Calculations on ordered Hf0.5Zr0.5CuSn0.5Si0.5P (No. 25) (1 + 1 superlattice) with optB88-vdW yield a density of states N(E) averaged over approximately EF ± 0.4 eV of 0.186 states/eV per atom. With rSCAN, we obtain for Ta3Ag (P4/mmm) a density of states N(E) averaged over approximately EF ± 0.4 eV of 0.852 states/eV per atom. Calculations on ScRh2NiC (P4/mmm) with vdW-DF yield a density of states N(E) averaged over approximately EF ± 0.4 eV of 0.640 states/eV per atom. With LDA, we obtain for MoAs2 (Cmc21) a density of states N(E) averaged over approximately EF ± 0.4 eV of 0.279 states/eV per atom.